Calculated properties

Formula; Symmetry; System; Method; Remark; Result; experimental value
Nb4 O11 Tl2; C2/c, #15; -; r²SCAN+rVV10; -; "G 37 GPa; Young's modulus (Y) 92 GPa"; -
Ba3 O6 Zr2; I4/mmm, #139; -; r2SCAN meta-GGA; -; "crystallographic density Dx 5.96 g/cc; decomposition energy (negative if stable) 102 meV/atom; cohesive energy per atom 6.31 eV/atom; DOS(EF) 0.10 per eV per atom"; -
NaSr2BiTe; P4/nmm; (110) surface; r²SCAN+rVV10; -; E_surf 0.48 J m⁻²; -
AgNiCo4S8; F-43m; (100) surface; r2SCAN meta-GGA; -; r2SCAN E_ads(H2O, molecular) -0.73 eV; -
anorpiment (As2S3); P-1; -; r²SCAN+rVV10; -; net magnetic moment μ 0.00 μB per atom; -
Bi1 O6 Si2 Tl1; P-1, #2; -; r2SCAN meta-GGA; -; net magnetic moment μ 0.00 μB per atom; -
magnesium fluoride (MgF2); P-31m, #162; -; HSEsol; -; formation energy per atom -3.68 eV/atom; MgF2 (sellaite, P42/mnm): formation enthalpy = -1102 kJ/mol (298 K)
O21 Pb1 Ta3 Y8; P1, #1; -; r²SCANh; -; "calculated fundamental gap including spin–orbit effects 2.84 eV; crystallographic density Dx 6.80 g/cc; decomposition energy (negative if stable) 9 meV/atom"; -
As4 Li2 Na4 Pt1; P4/mnc, #128; -; HSE06 hybrid DFT; -; calculated bandgap energy 0.35 eV; -
Al1 In1 P2 (102) surface; I-42d, #122; -; r²SCAN+rVV10; -; E_surf 1.00 J m⁻²; -
Ca1 O2 Rb2; Pbcn, #60; -; r2SCAN meta-GGA; -; "crystallographic density Dx 3.64 g/cc; decomposition energy (negative if stable) 55 meV/atom; cohesive energy per atom 3.72 eV/atom"; -
PZT 50/50 (Pb2ZrTiO6); P4mm, #99; -; HSE06 hybrid DFT; -; net magnetic moment μ 0.00 μB per atom; -
NaW3Se3; P63/m; -; r²SCAN+rVV10; -; calculated bandgap energy 0.00 eV; -
NbNi6Ga; Pm-3m; (111) surface, no spin; r2SCAN meta-GGA; -; E_surf 2.19 J m⁻²; -
Cs1 Sc3 Te4; P-3m1, #164; -; DFT (PBEsol); -; net magnetic moment μ 0.00 μB per atom; -
CuVMo3S8; P21/c; -; r2SCAN meta-GGA; -; "elongation of the Wulff polyhedron 1.01; ECS flatness 4.11; fraction of the Wulff shape covered by the predominant {hkl} family 64 %; area-weighted mean surface energy from the Wulff construction 0.63 J m⁻²; formation energy E_f of 5 nm NPs -0.803 eV/atom; sphericity of the equilibrium crystal shape 0.67"; -
In2 Na1 O4; Fd-3m, #227; -; r2SCAN meta-GGA; -; formation energy per atom -1.52 eV/atom; -
Cu4Al4TeS7; Pm; interstitial H; r²SCAN, against HSE06's band edges; -; "EC − ED 1.40 eV; formation energy of H_i⁺ at the VBM relative to H2 gas 1.68 eV"; -
Os1 Sc2; Fd-3m, #227; -; r2SCAN meta-GGA; the magnetic order is undecided; net magnetic moment μ 0.06 μB per atom; -
Nb2MnFeSi2; Pmc21; -; r2SCAN meta-GGA; -; net magnetic moment μ 0.00 μB per atom; -
In1 Nb5 Te3 (001) surface; Cm, #8; -; r2SCAN meta-GGA; -; r2SCAN E_ads(CH4, molecular) -0.12 eV; -
Li2Fe3Ir8Al3; Pm-3m; neutral Fe vacancy; r2SCAN meta-GGA; -; total magnetic moment change ΔM upon vacancy formation -4.51 μ_B; -
Ag6 As6 Gd1 Na1 O24 Sr4; P1, #1; -; r2SCAN meta-GGA; -; "G 26 GPa; Young's modulus (Y) 69 GPa"; -
K1 O3 W1 (10-10) surface; P63/mmc, #194; -; r2SCAN meta-GGA; -; workfunction 2.72 eV; -
Cs2CuNbTe4; Fddd; -; r2SCAN meta-GGA; -; formation energy per atom -0.84 eV/atom; -
Ir2B; P63/mmc; (20-21) surface; r2SCAN meta-GGA; -; workfunction 5.33 eV; -
Ge1 Nd1 Os1 Si2; I4mm, #107; -; r2SCAN meta-GGA; -; incompressibility 124 GPa; -
Hg11 Mo1 S8 Te4; P1, #1; -; r²SCAN+rVV10; -; cell volume per atom 28.2 Å³/atom; -
Co1 Fe3 (111) surface; P4/mmm, #123; -; r2SCAN meta-GGA; -; workfunction 4.92 eV; -
CsGaS2-mC64 (001) surface; -; -; r2SCAN meta-GGA; -; IP 5.03 eV; -
F3 H3 Hg1 O1; R-3, #148; -; r²SCAN+rVV10; -; cell volume per atom 10.1 Å³/atom; -
FeCo2Pd6; P-31m; -; r2SCAN meta-GGA; -; "crystallographic density Dx 10.74 g/cc; decomposition energy (negative if stable) 47 meV/atom; cohesive energy per atom 4.35 eV/atom; DOS(EF) 0.70 per eV per atom"; -